Calculated properties

| compound | case | method | remark | result |
|---|---|---|---|---|
| clean Mo(110) surface | surface Mo atom (bonded to 10 Mo, and to Cl of the adsorbate; level with the adsorbate-free surface's top heavy atom; one of 2 alike) beside reacted AlMe2Cl (split into C2H6Al (on Mo) and Cl (on Mo)), coverage = 0.89/nm2 | PBEsol ΔSCF on r2SCAN+rVV10 geometries | its lab check passed, but had no case like this; other products may be lower | binding energy Eb of the molybdenum 3d5/2 level with respect to the Fermi energy after calibration to one experimental line 227.73 eV; binding energy offset of the molybdenum 3d5/2 photoemission peak from the substrate's own peak -0.17 eV |
| GaN(0001) with 0.75 ML OH and 0.25 ML H2O together capping every top Ga atom | Mo atom (in ClMoO2; bonded to 2 O and Cl, and to 3 O of the surface) of the adsorbed product of the step O-H* + MoO2Cl2 → O-MoO2Cl* + HCl, coverage = 0.95/nm2 | r2SCAN ΔSCF on r2SCAN+rVV10 geometries | its lab check passed, but had no case like this; the slab has an unscreened polarization field; the surface is metastable, as it has a lower form; the slab's own field lowers the top's lines by roughly 0.2 eV against the substrate's; its calibration, in a metal, may not carry over; the product may have lower forms; less sure, as electrons probably drifted into a level that the hole pulls down; functionals disagree widely; less sure for a transition metal in a compound | Mo 3d5/2 XPS binding energy referred to the vacuum level of the surface before adsorption and calibrated to a single measured peak 236.81 eV |
| amorphous Al2O3 film with Mo(110) top and bottom electrodes and 6.2 × 10¹⁴ cm⁻² of extra oxygen | Mo atom (bonded to 14 Mo at 2.68 to 3.24 Å; 4.4 Å into the electrode from the electrode's outer plane) in a stack | LAK ΔSCF on r2SCAN geometries | atoms' shifts narrowly missed their lab check; one small model of the interface; the stack has a lower, rebuilt form | binding energy of the molybdenum 3d5/2 core level from the Fermi energy, calibrated using one experimental line 228.12 eV; shift in Mo 3d binding energy from its average over the electrode's interior molybdenum atoms 0.00 eV |
| gaseous tetrachlorooxomolybdenum (MoOCl4) | Mo atom (bonded to O and 4 Cl), molecule in vacuo | r2SCAN ΔSCF on r2SCAN+rVV10 geometries | its lab check passed, but lacked some of these elements; its calibration, in a metal, may not carry over; functionals disagree widely; less sure for a transition metal in a compound | vacuum-referenced Mo 3d5/2 core-level binding energy calibrated against one experimental peak 240.08 eV |